Computed values

| Compound | Space group | System | Method | Remark | Substitutional energy [eV] |
|---|---|---|---|---|---|
| Sn4S7Se | No. 6 | As substituting for S (AsS) (site 7 of 7), 1-in-14 replacement | PBE+D3 | doubtful: it includes the strain energy of another functional's geometry | 1.72 |
| Ga4Se3S | - | Ge substituting for Ga (GeGa) (site 4 of 4) in a sheet, 1-in-16 replacement | GGA-PBEsol | doubtful | 1.64 |
| GaAl2N3 | No. 156 | Si substituting for Al (SiAl) (site 2 of 2), 1-in-8 replacement | MACE-MPA-0 (machine-learned potential) | - | 1.11 |
| Mo4S3Te5 | No. 6 | Se substituting for S (SeS) (site 3 of 3), 1-in-6 replacement | rev-vdW-DF2 | - | 0.51 |
| BaMg2Bi2 | No. 164 | As substituting for Bi (AsBi), 1-in-12 replacement | r²SCAN | - | -0.68 |
| Sn2WMoS8 | No. 25 | Ga substituting for Sn (GaSn) (site 1 of 2), 1-in-4 replacement | rVV10 | - | -0.01 |
| NbW3Se8 | No. 187 | I substituting for Se (ISe) (site 2 of 4), 1-in-24 replacement | r²SCAN+rVV10 | - | 1.69 |
| 3C-SiC | - | B substituting for C (BC), 1-in-16 replacement | r²SCAN | doubtful: it includes the strain energy of another functional's geometry | 2.57 |
| Heusler LiPd2Ge | Fm-3m | Au substituting for Pd, 1 in 16 | LDA | doubtful: it includes the strain energy of another functional's geometry | 0.73 |
| GeBi2Te4 | No. 166 | Sb substituting for Te (SbTe) (3-fold site), 1-in-16 replacement | r²SCAN+rVV10 | - | 0.86 |
| Ge3Si3N8 | No. 6 | C substituting for N (CN) (site 3 of 8), 1-in-16 replacement | SevenNet-0+D3(BJ) (machine-learned potential) | - | 3.31 |
| Hg2AsI | No. 160 | Te substituting for I (TeI), 1-in-7 replacement | r²SCAN | - | 0.04 |